ZrScP₂ in #123 by r²SCAN => magnetic moment 0.00 μB per atom
Gd2Sn2O7 in Fd-3m, (111) surface by r²SCAN => surface energy γ 1.38 J/m²
Nb₂CuHSe₂S₂ in #51 by r2SCAN with independent particles and HSE06's gap => spread of the absorption onset energy E_onset between polarisations 0.35 eV, electronic contribution to the relative permittivity at the independent-particle level 12.11, maximum theoretical power conversion efficiency (PCE) of a solar absorber layer 30 nm thick 4.6 %, absorption coefficient at 589 nm 8.52 per μm
Mg2BeTeSe2 in P3m1 by G0W0 with spin-orbit coupling => computed VBM–CBM gap 3.66 eV
L10 CuNi, (001) facet by r²SCAN => surface energy γ 2.07 J/m²
Ti₅Sc₃C₈ in #166 by r2SCAN with the coupling to phonons => Sommerfeld constant γ from r2SCAN 17.95 mJ/(mol K²)
Cu3Ta7O19 in P-1 by r2SCAN+U => average volume per atom 11.8 Å³ per atom
Cu₂Ba₃O₅ in #71 by r2SCAN+U => magnetic moment 0.00 μB per atom
SnPtO₄ in #10 by r²SCAN => average volume per atom 12.8 Å³ per atom
InLaCa₃O₄ in #107 by r²SCAN => ratio of the second-largest to the largest principal plasma energy 1, fraction of incident solar radiation absorbed by a flat surface 65 %, T_vis (daylight, 10 nm thick film) 70 %, plasmonic figure of merit −ε′/ε″ at 633 nm 0.00, spectral reflectance at 633 nm 36 %, reflectance contrast between polarisations at 633 nm 19 points
Bi₂SnPbRbCs in #19 by r²SCAN => formation enthalpy -0.36 eV/atom
TiAl₂MgO₆ in #146, temperature: 300 by r2SCAN+U => lattice thermal conductivity along the c axis at 300 K (BTE, r2SCAN+U) 15.40 W/(m K)
Zr12O23 in P1, (011) surface by r²SCAN => surface energy γ 1.28 J/m²
GdFeNi4 in Cmmm, (201) surface by r²SCAN => work function φ 3.93 eV
Ti₄C₃N in #166 by phonons alone in r2SCAN, at 300 K => electron λ_mfp (300 K, r2SCAN, any SOC correction applied) 13.2 nm, resistivity due to phonon scattering at 300 K, calculated with the r2SCAN functional and any correction for spin-orbit interaction 13.83 μΩ·cm
MnGa3O6 in P1 by r2SCAN+U => shear elastic modulus 89 GPa, modulus of elasticity 234 GPa
wurtzite MgS in #186, bands: hse06, direction: fastest, kelvin: 600, field: 100, length: 50 by ensemble Monte Carlo (on r2SCAN's valleys corrected by HSE06) => average electron velocity over the first 50 nm at 100 kV/cm and 600 K 0.68 10⁷ cm/s, MC-simulated electron mobility μn along the applied field at T = 600 K 79 cm² V⁻¹ s⁻¹
Au₃Ag₃Ge₄Si₆P₁₂ in #160, (112̄0) facet by r²SCAN => ionization potential 5.05 eV
Ba2In5Sn12 in Fd-3m by r²SCAN => magnetic moment 0.00 μB per atom
Bi₄Hf₃CsTe in #191 by r²SCAN => volumetric mass density 8.89 g/cm³, decomposition energy (negative if stable) 56 meV/atom, cohesive energy (E_coh) 3.89 eV/atom, density of states at the Fermi energy 0.45 per eV per atom
ZnCdP₄ in #7 by HSEsol => formation enthalpy -0.21 eV/atom
Fe₁₂Tb₂As₇ in #174, (101̄0) facet by r²SCAN => surface energy γ 1.12 J/m²
InNaSb₄ in #62, temperature: 600, bands: hse06, carriers: electrons, doping: 19 by phonons at Γ and the response to a field (r2SCAN) => AMSET input static dielectric constant ε0 18.3, effective polar optical phonon energy 11 meV
IrHo₆O₁₂ in #148 by Boltzmann equation in r2SCAN (remark: without scattering by spins) => κph anisotropy ratio (max/min, 300 K, r2SCAN-BTE) 1.33, lowest directional κL at 300 K (r2SCAN, phonon BTE) 4.25 W/(m K), κl,avg at T = 300 K (r²SCAN) 4.72 W/(m K)
Ca3Fe5GaAs6 in P1, double counting: fixed, bands: r2scan, kelvin: 600, wavelength: 5000 by r2SCAN+DMFT at 600 K with no U on the anions and a fixed double counting, paramagnetic, from the conductivity under 0.5 eV (remark: as a metal, which may be false) => DMFT plasma energy from the partial conductivity sum rule with a cutoff of 0.5 eV 2.96 eV
NaAgCdSnSe4 in I-4, temperature: 300 by Boltzmann equation in PET-MAD, on a structure that the potential relaxed and DFT didn't => MLIP-BTE fraction of phonon thermal conductivity arising from intermode tunneling at 300 K 24.90 %, four-phonon scattering rate normalized to the total rate for heat-carrying phonons at 300 K (BTE with MLP force constants) 33.7 %, phonon MFP at 50% of cumulative κL at 300 K from the Boltzmann transport equation with an MLIP 3.7 nm, κL along a at 300 K (MLIP, BTE) 0.49 W/(m K), lattice thermal conductivity along the b axis at 300 K from the Boltzmann transport equation with a machine-learning potential 0.49 W/(m K), c-axis phonon thermal conductivity κph at T = 300 K (Boltzmann transport equation, MLFF) 0.47 W/(m K)
Y₂AsBr₂ in #166 by r2SCAN, with independent particles => thin-film extinction coefficient (k) at λ = 193 nm 1.27, refractive index n of the film at 193 nm 2.33
FeLiF₄ in #14 by r2SCAN+U, with HSE06's ε∞ => highest zone-centre phonon wavenumber with the longitudinal-optical (LO) correction 661 cm⁻¹, Δn(0) 0.51
Ti₄Li₃O₈ in #8 by r²SCAN => incompressibility 150 GPa
Cd₂OSe in #122 by r²SCAN => computed VBM–CBM gap 0.29 eV
Sc₂O in #141 by r²SCAN => volumetric mass density 3.78 g/cm³, decomposition energy (negative if stable) 0 meV/atom, cohesive energy (E_coh) 5.77 eV/atom, density of states at the Fermi energy 0.50 per eV per atom
W₂ScN₄ in #58 by r²SCAN => average volume per atom 11.3 Å³ per atom